DFT results

When ZnBeTe2 (P-4m2) is calculated with hybrid DFT (HSE06), the computed band gap is 2.5 eV.
We ran DD-r²SCANH with spin-orbit coupling on Mg₂HgCdSe₄ (I4̄2m) and found that its computed band gap is 2.3 eV.
When Au3SnAs7 (P21/m) is calculated with hybrid DFT (HSE06), the computed band gap is 0.0 eV.
We ran hybrid DFT (HSE06) on CuPt₂Se₄ (Fd3̄m) and found that its computed band gap is 0.0 eV.